DFT results

Compound	Case	Method	Remark	Average first-shell distance around yttrium [angstrom]	min. NN distance of Y [angstrom]	Longest Y nearest-neighbor bond length [angstrom]	Displacement of the Y atom from its ideal lattice site [angstrom]	Average bond length of the replaced host atom before doping [angstrom]
hexagonal GaN (P63mc) in which Y substitutes for 1.39% of the Ga (dopant concentration 6.1×10²⁰ cm⁻³)	periodic array of neutral dopants, at the undoped r2SCAN lattice, site symmetry 3m	DFT (r2SCAN)	not checked against measurements	2.180	2.174	2.198	0.06	1.948